U$_2$PN$_2$ (space group #164) / HSE12 / theoretical band gap: 0.00 eV
Tl2MoBr5I (space group I4mm) / AM05 / magnetic moment: 0.22 μB/atom